{"compound": "monoclinic gallia", "system": "Zn_Ga-F_O complex, charge +1, spin 1/2, on the Ga site with 4 O at a mean 1.84 Å and the O site with 3 Ga at a mean 1.91 Å, about C1 symmetry, nucleus: Ga with 4 O at 1.82 to 1.88 Å, 3.28 Å from the atom with the most spin", "method": "r2SCAN on HSE06 geometries", "e²qQ/h for ⁶⁹Ga [MHz]": 21.0, "net unpaired spin inside the atomic Voronoi polyhedron [electrons]": -0.003}
{"compound": "gallium mononitride", "system": "V_Ga-In_Ga complex, charge -2, spin 1/2, about Cs symmetry, nucleus: Ga with 4 N at 1.90 to 1.97 Å, 1.9 Å from the atom with the most spin, mean of 2 alike", "method": "PBEsol on HSE06 geometries", "e²qQ/h for ⁶⁹Ga [MHz]": 16.2, "net unpaired spin inside the atomic Voronoi polyhedron [electrons]": -0.002}